## the product complex of the gas-phase ligand exchange RhCl3 + In(CH3)3 → Rh(CH3)Cl2 + In(CH3)2Cl, singlet
ωB97X-D3(BJ) results
Hirshfeld charge of the first reactant fragment: -0.37 e